At the r2SCAN level, Ge- and Sn-codoped o-ZrO2 (Pca2₁), Ge at 3.12% and Sn at 3.12% of the cation sublattice (unstressed, a single quasi-random Zr30GeSnO64 supercell, uniform P reversal in which polar and spacer layers trade places) (remark: not checked against measurements) shows an energy of the switched state relative to the initial state, with the dopant sites unchanged of 1.0 meV per formula unit and a spontaneous polarization Ps (half the switched charge along c) of 44.5 μC cm⁻².
According to r2SCAN, ZrO2:(La,Cl) in the polar Pca2₁ phase, 3.12% cation-site La and 1.56% anion-site Cl (unstressed, a single quasi-random Zr31LaO63Cl supercell, uniform P reversal in which polar and spacer layers trade places) (remark: not checked against measurements) has an energy of the switched state relative to the initial state, with the dopant sites unchanged of 28.0 meV per formula unit and a spontaneous polarization Ps (half the switched charge along c) of 46.1 μC cm⁻².
According to LDA, polar Pca2₁ Hf0.5Zr0.5O2 containing Ba on 3.12% of cation sites together with compensating O-site vacancies on 1.56% of O sites (film orientation (111), biaxial strain +2%, one Zr16Hf15BaO63 SQS, switching path: uniform, polar ↔ spacer layer swap) (remark: not checked against measurements) has an energy of the switched state relative to the initial state, with the dopant sites unchanged of 17.9 meV per formula unit and a spontaneous polarization Ps (half the switched charge along c) of 48.2 μC cm⁻².
According to LDA, the polar orthorhombic Pca21 phase of ZrO2 with sulfur on 3.12% of the anion sites (unclamped Zr32O62S2 supercell, homogeneous polarization inversion that interconverts the polar and nonpolar layers) (remark: not checked against measurements) has an energy of the switched state relative to the initial state, with the dopant sites unchanged of 39.9 meV per formula unit and a spontaneous polarization Ps (half the switched charge along c) of 57.9 μC cm⁻².